DFT results

Within r2SCAN, V₁₃Cr₃ (Amm2) is found to have a shear modulus of 32 GPa and a Young's modulus of 92 GPa.
Co2Ta9S6 (P-62m) was studied in PBEsol, where its shear modulus equals 60 GPa and its Young's modulus equals 158 GPa.
Within r2SCAN, Ga₂₄MoB₇N₃₂ (P1) is found to have a shear modulus of 112 GPa and a Young's modulus of 283 GPa.
Within r2SCAN, ZrTiPd (P4/nmm) is found to have a shear modulus of 46 GPa and a Young's modulus of 124 GPa.